Calculated properties

Crystal  Symmetry  System  Functional  Result
niobium carbide (NbC)  #225  diffusion of interstitial Mn  PBEsol on r2SCAN geometries  Mn magnetic moment in the lowest-energy configuration 0 Bohr magnetons
Al  #225  substitutional Mn-Ti pair (both on Al sites), supercell of 108 sites, pair distance 3.92 Å, ideal sites 3.99 Å apart, 4 shared host neighbours  r2SCAN meta-GGA  μ(Mn) 3.31 Bohr magnetons; μ(Ti) 0.06 Bohr magnetons
iridium silicide (IrSi)  #62  diffusion of interstitial Mn, c > a > b  PBEsol on r2SCAN geometries  Mn magnetic moment in the lowest-energy configuration 1.39 Bohr magnetons
Ir  Fm-3m  solute Mn on the (111) surface, unreconstructed, with the B step (close-packed, with a triangular microfacet), on the vicinal (332) surface with terraces 12.5 Å wide, one Mn per 8.1 Å of step, with Mn in place of a top-layer Ir atom in the terrace's middle  RPBE on rescaled PBEsol geometries  μ(Mn) 3.6 Bohr magnetons
molybdenum carbide (Mo<sub>2</sub>C)  #60  diffusion of interstitial Mn, lattice constants a < c < b  optB86b-vdW on r2SCAN geometries  Mn magnetic moment in the lowest-energy configuration 0.4 Bohr magnetons
titanium aluminum nitride (Ti<sub>2</sub>AlN)  #194  diffusion of interstitial Mn  RPBE on r2SCAN geometries  m_Mn at the TS 2.46 Bohr magnetons
vanadium aluminum carbide (V<sub>2</sub>AlC)  #194  diffusion of interstitial Mn  RPBE on r2SCAN geometries  m_Mn at the TS 2.21 Bohr magnetons